Simulation summary

When zinc-blende CdTe is calculated with r2SCAN+D3(BJ), the total energy per atom referenced to the wurtzite (B4) structure is -3.26 meV per atom. We ran rev-vdW-DF2 on BaSr2Nb3O9 (space group P4/mmm, no. 123) (-2.25% biaxial strain parallel to (001)) (remark: doubtful) and found that its average DOS within approximately ±0.4 eV of the Fermi level is 0.235 states/eV per atom and its strain energy Es is 17.11 meV per atom.